Simulation summary

Al2B2CaO7 [No. 167]; MACE-MPA-0 (machine-learned potential); ΔHf: -3.0 eV per atom
WS2 (tungsten disulfide) [No. 31]; vdW-DF2 (remark: doubtful: it includes the strain energy of another functional's geometry); ΔHf: -0.7 eV per atom; vs measured: WS2 (C7, P63/mmc): formation enthalpy = -259.4 kJ/mol (298.15 K)